Computed values

- interstitial-type O defect near the boundary of non-crystalline ZrO2 on non-crystalline Al2O3, 3.2 Å from interface 2 in a-ZrO2, bonded to 2 O for q = +2 and to 3 Zr for q = -2: TASK (remark: one site in one model; the glass itself may hold the carrier; the same calculation in HSE06 missed its lab check) (+1/0) charge transition level above the a-ZrO2 VBM 0.09 eV